[DFT-r2SCAN] PtRh2Sn4 (C2/m): imaginary dielectric function ε_2 (interband only) at 3 eV = 15, imaginary dielectric function ε_2 (interband only) at 5 eV = 9.3
[DFT-r2SCAN] BPdV (Cmcm): imaginary dielectric function ε_2 (interband only) at 0.5 eV = 59, imaginary dielectric function ε_2 (interband only) at 0.75 eV = 35, imaginary dielectric function ε_2 (interband only) at 1 eV = 33, imaginary dielectric function ε_2 (interband only) at 1.25 eV = 33, imaginary dielectric function ε_2 (interband only) at 1.5 eV = 31, imaginary dielectric function ε_2 (interband only) at 2 eV = 28
[DFT-r2SCAN] Ti4NbCo3 (Pmmm): imaginary dielectric function ε_2 (interband only) at 0.5 eV = 56, imaginary dielectric function ε_2 (interband only) at 0.75 eV = 37, imaginary dielectric function ε_2 (interband only) at 1 eV = 35, imaginary dielectric function ε_2 (interband only) at 1.25 eV = 30, imaginary dielectric function ε_2 (interband only) at 1.5 eV = 32, imaginary dielectric function ε_2 (interband only) at 2 eV = 28
[DFT-r2SCAN] CSb2Ti4 (Pbam): imaginary dielectric function ε_2 (interband only) at 3 eV = 13, imaginary dielectric function ε_2 (interband only) at 5 eV = 12
[DFT-r2SCAN] Hf2TiPdN (P4/mmm): imaginary dielectric function ε_2 (interband only) at 3 eV = 12, imaginary dielectric function ε_2 (interband only) at 5 eV = 9.8
[DFT-r2SCAN] BCu2Mg2Pd4 (I4/mmm): imaginary dielectric function ε_2 (interband only) at 0.5 eV = 83, imaginary dielectric function ε_2 (interband only) at 0.75 eV = 40, imaginary dielectric function ε_2 (interband only) at 1 eV = 25, imaginary dielectric function ε_2 (interband only) at 1.25 eV = 20, imaginary dielectric function ε_2 (interband only) at 1.5 eV = 20, imaginary dielectric function ε_2 (interband only) at 2 eV = 19
[DFT-r2SCAN] InNb6S8 (P-3): imaginary dielectric function ε_2 (interband only) at 3 eV = 10, imaginary dielectric function ε_2 (interband only) at 5 eV = 11
[DFT-r2SCAN] AlCaCu4 (Cmmm): imaginary dielectric function ε_2 (interband only) at 0.5 eV = 66, imaginary dielectric function ε_2 (interband only) at 0.75 eV = 32, imaginary dielectric function ε_2 (interband only) at 1 eV = 16, imaginary dielectric function ε_2 (interband only) at 1.25 eV = 15, imaginary dielectric function ε_2 (interband only) at 1.5 eV = 12, imaginary dielectric function ε_2 (interband only) at 2 eV = 6.0
[DFT-r2SCAN] La2Cu3Zn4Al (P-4m2): imaginary dielectric function ε_2 (interband only) at 0.5 eV = 126, imaginary dielectric function ε_2 (interband only) at 0.75 eV = 60, imaginary dielectric function ε_2 (interband only) at 1 eV = 34, imaginary dielectric function ε_2 (interband only) at 1.25 eV = 22, imaginary dielectric function ε_2 (interband only) at 1.5 eV = 16, imaginary dielectric function ε_2 (interband only) at 2 eV = 12
[DFT-r2SCAN] Sc4Pd2AgGa (R-3m): imaginary dielectric function ε_2 (interband only) at 0.5 eV = 90, imaginary dielectric function ε_2 (interband only) at 0.75 eV = 29, imaginary dielectric function ε_2 (interband only) at 1 eV = 13, imaginary dielectric function ε_2 (interband only) at 1.25 eV = 8.5, imaginary dielectric function ε_2 (interband only) at 1.5 eV = 7.5, imaginary dielectric function ε_2 (interband only) at 2 eV = 7.0
[DFT-r2SCAN] Rh4Sc3Ta (P4/mmm): imaginary dielectric function ε_2 (interband only) at 3 eV = 9.6, imaginary dielectric function ε_2 (interband only) at 5 eV = 13
[DFT-r2SCAN] Au4Ge3La2Sb (P-4m2): imaginary dielectric function ε_2 (interband only) at 3 eV = 14, imaginary dielectric function ε_2 (interband only) at 5 eV = 7.6
[DFT-r2SCAN] Al2HfZr (P4/mmm): imaginary dielectric function ε_2 (interband only) at 0.5 eV = 51, imaginary dielectric function ε_2 (interband only) at 0.75 eV = 37, imaginary dielectric function ε_2 (interband only) at 1 eV = 22, imaginary dielectric function ε_2 (interband only) at 1.25 eV = 17, imaginary dielectric function ε_2 (interband only) at 1.5 eV = 17, imaginary dielectric function ε_2 (interband only) at 2 eV = 16
[DFT-r2SCAN] FeNiPdPt (I-4m2): imaginary dielectric function ε_2 (interband only) at 0.5 eV = 68, imaginary dielectric function ε_2 (interband only) at 0.75 eV = 29, imaginary dielectric function ε_2 (interband only) at 1 eV = 23, imaginary dielectric function ε_2 (interband only) at 1.25 eV = 33, imaginary dielectric function ε_2 (interband only) at 1.5 eV = 39, imaginary dielectric function ε_2 (interband only) at 2 eV = 33
[DFT-r2SCAN] MgPd6Rh (P4/mmm): imaginary dielectric function ε_2 (interband only) at 3 eV = 11, imaginary dielectric function ε_2 (interband only) at 5 eV = 5.3
[DFT-r2SCAN] In4RuSr (Pmma): imaginary dielectric function ε_2 (interband only) at 0.5 eV = 41, imaginary dielectric function ε_2 (interband only) at 0.75 eV = 20, imaginary dielectric function ε_2 (interband only) at 1 eV = 17, imaginary dielectric function ε_2 (interband only) at 1.25 eV = 20, imaginary dielectric function ε_2 (interband only) at 1.5 eV = 24, imaginary dielectric function ε_2 (interband only) at 2 eV = 26
[DFT-r2SCAN] Y3MgRhIr2In2 (Amm2): imaginary dielectric function ε_2 (interband only) at 3 eV = 15, imaginary dielectric function ε_2 (interband only) at 5 eV = 7.1
[DFT-r2SCAN] CLa5O4 (I4/m): imaginary dielectric function ε_2 (interband only) at 0.5 eV = 22, imaginary dielectric function ε_2 (interband only) at 0.75 eV = 6.8, imaginary dielectric function ε_2 (interband only) at 1 eV = 3.8, imaginary dielectric function ε_2 (interband only) at 1.25 eV = 2.7, imaginary dielectric function ε_2 (interband only) at 1.5 eV = 2.5, imaginary dielectric function ε_2 (interband only) at 2 eV = 3.3
[r2SCAN+rVV10] Ba6Sb3O2 (I4/mmm): imaginary dielectric function ε_2 (interband only) at 3 eV = 4.7, imaginary dielectric function ε_2 (interband only) at 5 eV = 5.8
[DFT-r2SCAN] As2LuNi4 (P42/mnm): imaginary dielectric function ε_2 (interband only) at 0.5 eV = 103, imaginary dielectric function ε_2 (interband only) at 0.75 eV = 59, imaginary dielectric function ε_2 (interband only) at 1 eV = 28, imaginary dielectric function ε_2 (interband only) at 1.25 eV = 25, imaginary dielectric function ε_2 (interband only) at 1.5 eV = 19, imaginary dielectric function ε_2 (interband only) at 2 eV = 14
[DFT-r2SCAN] Al5LaPd3 (Cmcm): imaginary dielectric function ε_2 (interband only) at 3 eV = 10, imaginary dielectric function ε_2 (interband only) at 5 eV = 6.2
[DFT-r2SCAN] Al3In4MgSr2 (P-4m2): imaginary dielectric function ε_2 (interband only) at 3 eV = 19, imaginary dielectric function ε_2 (interband only) at 5 eV = 3.8
[DFT-r2SCAN] IrNi2Y2 (C2/c): imaginary dielectric function ε_2 (interband only) at 3 eV = 14, imaginary dielectric function ε_2 (interband only) at 5 eV = 7.5
[r2SCAN+rVV10] BiMoS (C2/m): imaginary dielectric function ε_2 (interband only) at 0.5 eV = 13, imaginary dielectric function ε_2 (interband only) at 0.75 eV = 7.9, imaginary dielectric function ε_2 (interband only) at 1 eV = 9.6, imaginary dielectric function ε_2 (interband only) at 1.25 eV = 13, imaginary dielectric function ε_2 (interband only) at 1.5 eV = 18, imaginary dielectric function ε_2 (interband only) at 2 eV = 18
[DFT-r2SCAN] Ge4Pt (P4/nbm): imaginary dielectric function ε_2 (interband only) at 3 eV = 20, imaginary dielectric function ε_2 (interband only) at 5 eV = 9.2
[DFT-r2SCAN] CoNiPtTi (Pmmm): imaginary dielectric function ε_2 (interband only) at 0.5 eV = 17, imaginary dielectric function ε_2 (interband only) at 0.75 eV = 16, imaginary dielectric function ε_2 (interband only) at 1 eV = 21, imaginary dielectric function ε_2 (interband only) at 1.25 eV = 33, imaginary dielectric function ε_2 (interband only) at 1.5 eV = 47, imaginary dielectric function ε_2 (interband only) at 2 eV = 55
[r2SCAN+rVV10] InNSr2Zn (P21/m): imaginary dielectric function ε_2 (interband only) at 0.5 eV = 25, imaginary dielectric function ε_2 (interband only) at 0.75 eV = 22, imaginary dielectric function ε_2 (interband only) at 1 eV = 11, imaginary dielectric function ε_2 (interband only) at 1.25 eV = 9.7, imaginary dielectric function ε_2 (interband only) at 1.5 eV = 9.1, imaginary dielectric function ε_2 (interband only) at 2 eV = 8.3
[DFT-r2SCAN] Ni6ZnZr2 (C2/m): imaginary dielectric function ε_2 (interband only) at 0.5 eV = 113, imaginary dielectric function ε_2 (interband only) at 0.75 eV = 65, imaginary dielectric function ε_2 (interband only) at 1 eV = 53, imaginary dielectric function ε_2 (interband only) at 1.25 eV = 45, imaginary dielectric function ε_2 (interband only) at 1.5 eV = 34, imaginary dielectric function ε_2 (interband only) at 2 eV = 20
[DFT-r2SCAN] YGeSe (I4/mmm): imaginary dielectric function ε_2 (interband only) at 0.5 eV = 5.6, imaginary dielectric function ε_2 (interband only) at 0.75 eV = 8.9, imaginary dielectric function ε_2 (interband only) at 1 eV = 9.9, imaginary dielectric function ε_2 (interband only) at 1.25 eV = 17, imaginary dielectric function ε_2 (interband only) at 1.5 eV = 11, imaginary dielectric function ε_2 (interband only) at 2 eV = 4.7
[r2SCAN+rVV10] antiperovskite La3AlN (Pm-3m): imaginary dielectric function ε_2 (interband only) at 0.5 eV = 3.2, imaginary dielectric function ε_2 (interband only) at 0.75 eV = 16, imaginary dielectric function ε_2 (interband only) at 1 eV = 22, imaginary dielectric function ε_2 (interband only) at 1.25 eV = 24, imaginary dielectric function ε_2 (interband only) at 1.5 eV = 40, imaginary dielectric function ε_2 (interband only) at 2 eV = 16
[DFT-r2SCAN] AuHf4In (P4/mmm): imaginary dielectric function ε_2 (interband only) at 0.5 eV = 55, imaginary dielectric function ε_2 (interband only) at 0.75 eV = 33, imaginary dielectric function ε_2 (interband only) at 1 eV = 24, imaginary dielectric function ε_2 (interband only) at 1.25 eV = 26, imaginary dielectric function ε_2 (interband only) at 1.5 eV = 26, imaginary dielectric function ε_2 (interband only) at 2 eV = 25
[DFT-r2SCAN] YPdTl (P-62m): imaginary dielectric function ε_2 (interband only) at 3 eV = 15, imaginary dielectric function ε_2 (interband only) at 5 eV = 6.3